r2SCAN+rVV10 run on MgS(100)/CaMoO4(001) interface finished: work of separation per unit area = 1.04 J m-2, shortest nearest-neighbor distance across the interface = 2.07 Å, interface dipole potential step ΔV = 0.157 eV
r2SCAN+rVV10 run on Pt(110)/Ta2Se3(10-1) interface finished: work of separation per unit area = 1.77 J m-2, shortest nearest-neighbor distance across the interface = 2.39 Å, contact potential across the interface = 0.846 eV
r2SCAN+rVV10 run on Au(111)/CaO2H2(0001) interface (remark: this method failed a lab check: work of separation) finished: work of separation per unit area = 0.428 J m-2
r2SCAN+rVV10 run on Sb2TeSe2(0001)/cubic CdS(111)A interface finished: work of separation per unit area = 0.372 J m-2, shortest nearest-neighbor distance across the interface = 3.19 Å, interface dipole potential step ΔV = -0.603 eV
r2SCAN+rVV10 run on SiSe2(100)/ε-GaSe(0001) interface finished: work of separation per unit area = 0.123 J m-2, shortest nearest-neighbor distance across the interface = 3.72 Å, interface dipole potential step ΔV = -0.0655 eV
r2SCAN+rVV10 run on SrCN2(11-20)/monoclinic Ga2O3(100) interface, fit 2 finished: work of separation per unit area = 0.817 J m-2, shortest nearest-neighbor distance across the interface = 2.01 Å, interface dipole potential step ΔV = -1.43 eV
r2SCAN+rVV10 run on CoSi(100)/HfTe3(001) interface finished: work of separation per unit area = 0.997 J m-2, shortest nearest-neighbor distance across the interface = 2.57 Å, contact potential across the interface = -0.430 eV
r2SCAN+rVV10 run on Zr2Se(010)/Hf(0001) interface finished: work of separation per unit area = 3.10 J m-2, shortest nearest-neighbor distance across the interface = 2.57 Å, contact potential across the interface = -0.933 eV
r2SCAN+rVV10 run on Ca(110)/Ca3GeO(121) interface (remark: this method failed a lab check: work of separation) finished: work of separation per unit area = 1.06 J m-2
r2SCAN+rVV10 run on Cu2O(111)/ZnSiN2(100) interface finished: work of separation per unit area = 2.30 J m-2, shortest nearest-neighbor distance across the interface = 1.69 Å, interface dipole potential step ΔV = -0.249 eV
r2SCAN+rVV10 run on RbNdS2(10-14)/La2O2Te(103) interface finished: work of separation per unit area = 1.02 J m-2, shortest nearest-neighbor distance across the interface = 2.36 Å, interface dipole potential step ΔV = -0.482 eV
r2SCAN+rVV10 run on Fm-3m Cu(111) on P-3m1 Cs2PtC2(10-10), fit 2 (remark: this method failed a lab check: work of separation) finished: work of separation per unit area = 0.493 J m-2